crystal & symmetry & case & method & remark & result \\
\hline
ordered Mg0.25Zn0.75Se0.25Te0.75(010) surface & Cm, no. 8 & 8.5 Å film & HSE06 hybrid DFT & - & surface energy 0.23 J/m2 \\
Hg2CdSe3(010) surface & Cc, no. 9 & 13.0 Å film & HISS & - & electron affinity 4.67 eV \\
In7Te10 & R32 & Fe substituting for In (site 1 of 3), 1 in 14 & GGA-PBEsol & doubtful & substitution energy 2.03 eV \\
Fe11Si5 & Pm-3m, no. 221 & Fe-site Ga (Ga_Fe) (next to 8 Fe), 1 in 22 & r2SCAN meta-GGA & - & density of states within about 0.4 eV of the Fermi level 0.622 states/eV per atom; spin polarisation near the Fermi level 20.57 %; net spin moment of the cell 20.68 μB; largest spin moment on one atom 2.861 μB \\
LiAuS2 & C2/m & P substituting for S, 12.5% P & GGA-PBEsol & - & lattice constant a 7.751 Å; lattice constant b 3.580 Å; lattice constant c 6.304 Å; mean distance from the doped site to its 5 nearest neighbours 2.595 Å; change in volume per atom -0.075 % \\
ScSbSe2Te & Cm, no. 8 & nanosheet, 3 layers & PET-OMat-S+D3(BJ) (machine-learned potential) & - & cleavage energy 0.40 J/m2 \\
rock-salt columbium carbide & Fm-3m, no. 225 & Nb-site Mn (Mn_Nb), 1 in 16 & r²SCAN+rVV10 & doubtful & substitution energy 2.34 eV \\
YAlO3 & - & (010) film, about 11 Å thick (on the ordered crystal's own axes), with S for the outermost O & r2SCAN meta-GGA & - & electron affinity 4.23 eV \\
PdPt4Fe & - & film with its surfaces parallel to the (101) planes, about 11 Å thick, with Co for the outermost Pt & HSE06 hybrid DFT & - & density of states within about 0.2 eV of the Fermi level 0.395 states/eV per atom; spin polarisation near the Fermi level -33.36 %; largest spin moment on one atom 3.532 μB \\
Mg3Ba4 & Cmmm, no. 65 & Mg-site Al (Al_Mg), 1 in 12 & DFT-LDA & - & density of states within about 0.4 eV of the Fermi level 1.192 states/eV per atom \\
Co2Sc7S2 & Imm2, no. 44 & - & PBEsol+DMFT & - & largest lasting moment of a d shell in the paramagnet 0.070 μB; largest instantaneous moment of a d shell 1.422 μB; mass enhancement of the quasiparticles 1.055 \\
InAl3As4 & I212121 & neutral As-on-In antisite, 32-atom cell, from the pure elements & SevenNet-0 (machine-learned potential) & - & formation energy 1.11 eV \\
BiPd3Ca2 & R-3m, no. 166 & - & rev-vdW-DF2 & - & density of states within about 0.4 eV of the Fermi level 0.461 states/eV per atom \\
IrSiTe & P21/c & - & GGA-PBEsol & - & hole mass (harmonic mean over directions) 0.343 m_e; shear modulus (Hill average) 88.31 GPa; Young's modulus (Hill average) 220.3 GPa; Poisson's ratio (Hill average) 0.247; longitudinal speed of sound in a polycrystal 5.121 km/s \\
Ba2V3O9 & P21 & Cl substituting for O (site 9 of 9), 1 in 18 & LC-ωPBE & doubtful & calculated widest gap near the Fermi level 8.157 eV \\
Mo2W3Ta2 & - & film with its surfaces parallel to the (10-11) planes, about 11 Å thick (on the ordered crystal's own axes), with Al for the outermost Ta & r2SCAN meta-GGA & - & density of states within about 0.2 eV of the Fermi level 0.556 states/eV per atom \\
InBiSe2 & Cm & - & r2SCAN meta-GGA & - & volume 30.3 Å³/atom \\
BaAg2In2 & P4/nmm & (100) surface, 9.5 Å film & r2SCAN meta-GGA & - & density of states within about 0.2 eV of the Fermi level 0.728 states/eV per atom \\
AlAsSiS & P3m1 & sheet, 1 layer & rVV10 & - & mean electron effective mass 0.49 m_e \\
hcp metallic silver & P63/mmc, no. 194 & Cu on a lattice site (Cu_Ag), 1 in 36 & HSE06 hybrid DFT & - & substitution energy 0.30 eV \\
AgYCaS3(100) surface & P21/m, no. 11 & 14.6 Å film & DFT-LDA & - & calculated smallest direct gap 0.864 eV \\
monoclinic ordered Cs$_{1.5}$Rb$_{0.5}$CuAs & Pm & K-on-Rb substitution, 1 of 4 replaced & HSE06 hybrid DFT & doubtful: it includes the strain energy of another functional's geometry & substitution energy -0.01 eV \\
Cu2ScY(110) surface & P4/mmm, no. 123 & 9.4 Å film & HISS & doubtful & density of states within about 0.2 eV of the Fermi level 0.713 states/eV per atom \\
ordered Sr0.5Ca0.5Se1.5S0.5 & Aem2, no. 39 & - & mBEEF & - & volume 26.0 Å³/atom \\